First-principles data

PBEsol + Boltzmann transport run on Sm-type Li finished: EMFP at 295 K, ∥ a (ρλ product / phonon-limited resistivity) = 9.43 nm, EMFP at 295 K, ∥ c (ρλ product / phonon-limited resistivity) = 9.77 nm, current-weighted electron mean free path along the a axis at 295 K = 10.1 nm, c-axis electron mean free path at 295 K (current-weighted average) = 10.4 nm
r2SCAN + spin-orbit coupling + Boltzmann transport run on In (I4/mmm) finished: EMFP at 295 K, ∥ a (ρλ product / phonon-limited resistivity) = 7.46 nm, EMFP at 295 K, ∥ c (ρλ product / phonon-limited resistivity) = 6.48 nm, current-weighted electron mean free path along the a axis at 295 K = 7.57 nm, c-axis electron mean free path at 295 K (current-weighted average) = 7.18 nm
PBEsol + Boltzmann transport run on L12 LiAl₃ (remark: the same calculation in r2SCAN missed its lab check) finished: EMFP at 295 K (ρλ product / phonon-limited resistivity) = 17.1 nm, electronic mean free path at 295 K, weighted by contribution to the current = 18.2 nm
RPBE + Boltzmann transport run on CaCu2Si2 (I4/mmm) (remark: the same calculation in r2SCAN missed its lab check) finished: EMFP at 295 K, ∥ a (ρλ product / phonon-limited resistivity) = 13.9 nm, EMFP at 295 K, ∥ c (ρλ product / phonon-limited resistivity) = 14.0 nm, current-weighted electron mean free path along the a axis at 295 K = 14.6 nm, c-axis electron mean free path at 295 K (current-weighted average) = 14.5 nm
r2SCAN + Boltzmann transport run on Cu₂LiSi (Fm-3m) (remark: this method missed its lab check) finished: EMFP at 295 K (ρλ product / phonon-limited resistivity) = 17.2 nm, electronic mean free path at 295 K, weighted by contribution to the current = 18.8 nm
RPBE + Boltzmann transport run on antifluorite Rh₂P (remark: the same calculation in r2SCAN missed its lab check) finished: EMFP at 295 K (ρλ product / phonon-limited resistivity) = 22.4 nm, electronic mean free path at 295 K, weighted by contribution to the current = 22.8 nm
r2SCAN + spin-orbit coupling + Boltzmann transport run on YAu2 (I4/mmm) (remark: the same calculation in r2SCAN missed its lab check) finished: EMFP at 295 K, ∥ a (ρλ product / phonon-limited resistivity) = 12.6 nm, EMFP at 295 K, ∥ c (ρλ product / phonon-limited resistivity) = 13.9 nm, current-weighted electron mean free path along the a axis at 295 K = 13.6 nm, c-axis electron mean free path at 295 K (current-weighted average) = 14.6 nm
r2SCAN + Boltzmann transport run on InNi₂Sc (Fm-3m) (remark: this method missed its lab check) finished: EMFP at 295 K (ρλ product / phonon-limited resistivity) = 6.25 nm, electronic mean free path at 295 K, weighted by contribution to the current = 6.90 nm
r2SCAN + Boltzmann transport run on CrB-type YSi (remark: this method missed its lab check) finished: EMFP at 295 K, ∥ a (ρλ product / phonon-limited resistivity) = 8.24 nm, electron mean free path in the b direction at 295 K, as the ρλ product over the electron-phonon resistivity = 9.01 nm, EMFP at 295 K, ∥ c (ρλ product / phonon-limited resistivity) = 6.99 nm, current-weighted electron mean free path along the a axis at 295 K = 8.27 nm, current-weighted electron MFP along b at 295 K = 9.28 nm, c-axis electron mean free path at 295 K (current-weighted average) = 7.76 nm
r2SCAN + spin-orbit coupling + Boltzmann transport run on fcc Ir (Fm-3m) finished: EMFP at 295 K (ρλ product / phonon-limited resistivity) = 7.39 nm, electronic mean free path at 295 K, weighted by contribution to the current = 7.90 nm
r2SCAN + spin-orbit coupling + Boltzmann transport run on Ni₂HfSi₂ (I4/mmm) (remark: the same calculation in r2SCAN missed its lab check) finished: EMFP at 295 K, ∥ a (ρλ product / phonon-limited resistivity) = 7.65 nm, EMFP at 295 K, ∥ c (ρλ product / phonon-limited resistivity) = 8.57 nm, current-weighted electron mean free path along the a axis at 295 K = 8.59 nm, c-axis electron mean free path at 295 K (current-weighted average) = 9.38 nm
r2SCAN + spin-orbit coupling + Boltzmann transport run on D022 HfAl₃, D022 structure (remark: the same calculation in r2SCAN missed its lab check) finished: EMFP at 295 K, ∥ a (ρλ product / phonon-limited resistivity) = 16.3 nm, EMFP at 295 K, ∥ c (ρλ product / phonon-limited resistivity) = 16.1 nm, current-weighted electron mean free path along the a axis at 295 K = 17.5 nm, c-axis electron mean free path at 295 K (current-weighted average) = 16.7 nm